Calculated properties

At the r2SCAN+rVV10 level, monolayer BiOI on TiS2 shows an unrelaxed interfacial cleavage energy of 0.231 J m⁻², an interface distance d of 3.46 Å, a WF of the contact of 5.97 eV and a vacuum level shift on adding the 2D layer of -0.187 eV.
According to r2SCAN+rVV10 with HSE06 band edges, the rhombohedral Sb$_{2}$Te$_{3}$ (0001)/tetragonal Si$_{3}$Ge (112) [diamond structure (110)] heterojunction has a valence-band edge of Sb$_{2}$Te$_{3}$ above that of Si$_{3}$Ge of 0.306 eV and a conduction-band edge of Sb$_{2}$Te$_{3}$ above that of Si$_{3}$Ge of -0.307 eV.